Computed values

the reaction AlI3* → AlI2* + I* on Al/Ir-terminated IrAl(110) precovered with 7.8 Cl per nm², 1.02 nm² cell; rev-vdW-DF2 (remark: the barrier may be too high, as the path starts above the reactants' lowest state; the saddle is mainly another motion than the bond's breaking); Al-I distance in the transition state (breaking bond) 2.70 Å; magnitude of the transition state's imaginary frequency (rigid slab) 16 cm-1; net Bader charge on the adsorbate in the transition state 0.49 e; zero-point correction to the forward barrier -0.01 eV
reaction Al(CH3CH(CH2)CH3)I* → Al(CH3CH(CH2)CH3)* + I* on Al/Cu-terminated θ-CuAl2(101); rev-vdW-DF2; Al-I distance in the transition state (breaking bond) 3.24 Å; magnitude of the transition state's imaginary frequency (rigid slab) 33 cm-1; net Bader charge on the adsorbate in the transition state 0.06 e; zero-point correction to the forward barrier 0.00 eV
AlI₃* → AlI₂* + I* over Al-terminated Al₃Ti(110) in the presence of 3.6 CH₃CH(CH₃)O per nm², slab cell with a surface area of 1.4 nm²; rev-vdW-DF2 (remark: the saddle has no imaginary mode on a rigid slab; the layer rearranges into a higher form than its reference, and a lower one may exist); Al-I distance in the transition state (breaking bond) 3.04 Å; net Bader charge on the adsorbate in the transition state -0.93 e; zero-point correction to the forward barrier 0.01 eV